{"formula": "Sr2SnS4 (strontium tin sulfide)", "sg": "No. 62", "xc": "r2SCAN + spin-orbit coupling", "magnitude of the valence-band spin splitting [meV]": 0.00, "α (VB spin splitting) [eV Å]": 0.00, "conduction-electron spin splitting [meV]": 0.00, "spin-splitting coefficient αCB [eV Å]": 0.00}